Simulation summary

When a phosphorus substitutional on arsenic ($\mathrm{P_{As}}$) (6-fold site) in CuAs$_{3}$O$_{8}$ [C2/m, #12] (1 out of 12) is calculated with GGA-PBEsol, the calculated gap between filled and empty levels is 0.156 eV.
We ran rVV10 on an arsenic substitutional on sulfur ($\mathrm{As_{S}}$) (site 3 of 3) in Sn$_{4}$S$_{3}$Se$_{3}$Te$_{2}$ [Pm, #6] (1 out of 6) and found that its density of states within about 0.4 eV of the Fermi level is 0.341 states/eV per atom.
When CsGaP (100) [Immm, #71] (slab thickness = 3.8 Å) is calculated with DFT-LDA (remark: doubtful: it includes the strain energy of another functional's geometry), the surface energy is 0.55 J/m2.
We ran DFT-LDA on a strontium substitutional on calcium ($\mathrm{Sr_{Ca}}$) in CaCu$_{4}$In [F$\bar{4}$3m, #216] (1 out of 4) and found that its density of states within about 0.4 eV of the Fermi level is 0.424 states/eV per atom.
When a (110) film of MgInSnBi (about 7 Å thick (on the ordered crystal's own axes)) is calculated with GGA-PBEsol, the lattice constant a is 4.860 Å, the lattice constant b is 8.838 Å, the mean distance to the nearest neighbour is 3.135 Å and the height between the outermost atoms is 4.884 Å.
When a neutral zinc-on-copper antisite ($\mathrm{Zn_{Cu}}$) (site 3 of 3) in ZrCu$_{9}$Zn$_{2}$ [C2/m, #12] (36-site supercell) is calculated with HISS, the density of states within about 0.4 eV of the Fermi level is 0.356 states/eV per atom.
When RuRh$_{2}$Pd (110) [P4/mmm, #123] (slab thickness = 7.6 Å) is calculated with GGA-PBEsol, the work function is 5.14 eV.
When a neutral iridium-on-yttrium antisite ($\mathrm{Ir_{Y}}$) in Y$_{2}$Ir$_{3}$Ga [R$\bar{3}$m, #166] (48-site supercell) is calculated with r²SCAN, the mean outward shift of the defect site's first shell of neighbours is -0.066 Å and the largest shift of a host atom is 0.323 Å.
When a (100)-oriented slab of AuIn$_{8}$Bi$_{2}$ (film thickness ~8 Å, plane indexed on the ordered lattice, Ga replacing the outermost In atoms) is calculated with DFT-LDA, the work function is 4.18 eV.
We ran HSE on Nb$_{7}$Ir$_{6}$ (10$\bar{1}$1) [R$\bar{3}$m, #166] (slab thickness = 8.9 Å) (remark: doubtful: it includes the strain energy of another functional's geometry) and found that its surface energy is 2.90 J/m2.
When Cs$_{2}$MgBr$_{3}$Cl [Immm, #71] is calculated with MACE-MPA-0+D3(BJ) (machine-learned potential), the formation energy is -2.04 eV/atom.
When Y$_{2}$NiSi$_{2}$ (010) [C2/m, #12] (slab thickness = 8.3 Å) is calculated with HSE03, the work function is 3.63 eV.
When BaCaAu2Sb2 [C2/m] is calculated with GGA-PBEsol, the calculated band gap is 0.00 eV.
When the (111) surface of Cu3Sn [Pm-3m] (6.6 Å film) is calculated with r²SCAN (remark: doubtful), the density of states within about 0.2 eV of the Fermi level is 0.303 states/eV per atom.
We ran HSE on a neutral aluminum vacancy ($\mathrm{V_{Al}}$) (9-fold site) in BaAuAl$_{6}$ [P4/mmm, #123] (32-atom cell, chemical potentials of the pure elements) (remark: doubtful: it includes the strain energy of another functional's geometry) and found that its formation energy is 1.62 eV.
We ran PET-OMAD-S (machine-learned potential) on SrMg$_{2}$AuGa (100) [I4mm, #107] (slab thickness = 4.4 Å) and found that its surface energy is 0.76 J/m2.
When BaIr$_{2}$PdGa$_{4}$ (11$\bar{2}$0) [R$\bar{3}$m, #166] (slab thickness = 8.5 Å) is calculated with GGA-PBEsol (remark: doubtful), the density of states within about 0.2 eV of the Fermi level is 0.511 states/eV per atom.
When a lithium substitutional on magnesium ($\mathrm{Li_{Mg}}$) (site 1 of 5) in ordered Mg$_{0.625}$Zn$_{0.375}$O [P3m1, #156] (1 out of 15) is calculated with HSE, the calculated widest gap near the Fermi level is 3.106 eV, the calculated gap between filled and empty levels is 0.229 eV, the net spin moment of the cell is 1 μB and the largest spin moment on one atom is 0.224 μB.
When MnHgTe$_{2}$ (11$\bar{2}$0) [R$\bar{3}$m, #166] (slab thickness = 7.6 Å) is calculated with BEEF-vdW, the net magnetic moment is 0.78 μB/atom.
We ran GGA-PBEsol on Sc$_{2}$Ir$_{6}$B [Fm$\bar{3}$m, #225] (remark: without LO-TO splitting) and found that its highest zone-center phonon frequency is 690 cm-1.
When an antimony substitutional on sulfur ($\mathrm{Sb_{S}}$) (site 2 of 2) in MnCr$_{2}$GeS$_{6}$ [R3, #146] (1 out of 18) is calculated with HSE, the net spin moment of the cell is 28.89 μB and the largest spin moment on one atom is 4.040 μB.
When SnGe6Si [I-4] is calculated with evGW@r²SCAN, the calculated widest gap near the Fermi level is 0.804 eV and the calculated gap between filled and empty levels is 0.804 eV.
When V$_{3}$Au$_{2}$ (110) [I4/mmm, #139] (slab thickness = 6.5 Å) is calculated with HSE, the density of states within about 0.2 eV of the Fermi level is 0.428 states/eV per atom.
When a sheet of Sn2SSe3 [P2/m] (2 layers) is calculated with rev-vdW-DF2, the calculated smallest direct gap is 0.800 eV.
When a neutral Pt-on-Pd antisite in ScPt5Pd2 [I4/mmm] (32-atom cell) is calculated with vdW-DF-C09, the density of states within about 0.4 eV of the Fermi level is 0.906 states/eV per atom.
When Hf$_{2}$PtNiSi$_{2}$ (11$\bar{2}$0) [R3m, #160] (slab thickness = 4.2 Å) is calculated with GGA-PBEsol, the ionization energy is 4.00 eV.
We ran HSEsol on Ni$_{4}$Si [I4/m, #87] and found that its density of states within about 0.2 eV of the Fermi level is 0.518 states/eV per atom.
When SrMoF$_{6}$ [Fm$\bar{3}$m, #225] is calculated with r²SCAN+rVV10, the spin polarisation near the Fermi level is 100 % and the largest spin moment on one atom is 1.297 μB.
When a manganese substitutional on titanium ($\mathrm{Mn_{Ti}}$) (site 1 of 2) in CrTiHfN$_{3}$ [Cm, #8] (1 out of 6) is calculated with GGA-PBEsol, the lattice constant a is 10.04 Å, the lattice constant b is 3.052 Å, the lattice constant c is 8.507 Å, the mean distance from the doped site to its 6 nearest neighbours is 2.121 Å and the change in volume per atom is -0.104 %.
We ran HSE on HfFeB4 [Cmmm] and found that its density of states within about 0.4 eV of the Fermi level is 0.220 states/eV per atom.
When HfZrVTe$_{2}$Se$_{4}$ [P1, #1] is calculated with r²SCAN+D3(BJ)-ATM (remark: doubtful: it includes the strain energy of another functional's geometry), the energy of mixing from HfZrVTe6 and HfZrVSe6 in the R3 structure is 7.223 meV/atom.
We ran r²SCAN on a neutral gallium vacancy ($\mathrm{V_{Ga}}$) (site 2 of 3) in Ca$_{5}$Ga$_{3}$ [Fmmm, #69] (32-site supercell) (remark: doubtful: the average over energy may be far from the value at the Fermi level itself, and can even change the other way) and found that its density of states within about 0.4 eV of the Fermi level is 0.740 states/eV per atom.